Simulation summary

r2SCAN+rVV10 run on initially clean Cu(100) after adsorption of 7.9 Br atoms per nm², removal of one surface atom as Cu(g), 1.01 nm² cell (remark: not checked against measurements; an upper bound) finished: removal energy at the easiest site found, with any ligands taken from the surface = 4.53 eV
rev-vdW-DF2//r2SCAN+rVV10 run on H-capped Si(100)-(2×1) dimer surface, one H per dimer atom, after I substitution of 6.8 H per square nanometre, removal of one surface atom as SiI4(g), 1.18 nm² cell (remark: not checked against measurements; an upper bound) finished: removal energy at the easiest site found, with any ligands taken from the surface = 5.33 eV
RPBE//r2SCAN+rVV10 run on initially bare Al(110), after adsorbing 13.3 O per nm², removal of one surface atom as Al(g), 0.90 nm² cell (remark: not checked against measurements; a rebuilt layer, which a real surface needn't reach; an upper bound) finished: removal energy at the easiest site found, with any ligands taken from the surface = 3.94 eV
rev-vdW-DF2//r2SCAN+rVV10 run on initially bare α-Al2O3(0001), after adsorbing 5.1 HCl per nm², removal of one surface atom as AlCl3(g), 1.37 nm² cell (remark: not checked against measurements; an upper bound) finished: removal energy at the easiest site found, with any ligands taken from the surface = 5.81 eV
r2SCAN+rVV10 run on rearranged, initially bare monoclinic HfO2(001) surface in which 5.7 O atoms per nm² have each been replaced by 2 F, removal of one surface atom as HfF4(g), 1.05 nm² cell (remark: not checked against measurements; an upper bound) finished: removal energy at the easiest site found, with any ligands taken from the surface = 4.99 eV
HSE06//r2SCAN+rVV10 run on H-terminated Si0.5Ge0.5(100)-(2×1) (one H per dimer atom) after adsorption of 19.6 O atoms/nm², removal of one surface atom as SiH(g), 1.23 nm² cell (remark: not checked against measurements; a rebuilt layer, which a real surface needn't reach; an upper bound; one random arrangement of the alloy) finished: removal energy at the easiest site found, with any ligands taken from the surface = 7.72 eV
RPBE//r2SCAN+rVV10 run on initially bare amorphous InGaZnO4, after replacing 3.4 O per nm² by 2 Br each, removal of one surface atom as GaBr3(g), 1.16 nm² cell (remark: not checked against measurements; a rebuilt layer, which a real surface needn't reach; an upper bound; one patch of a glass that a learned potential made) finished: removal energy at the easiest site found, with any ligands taken from the surface = 0.56 eV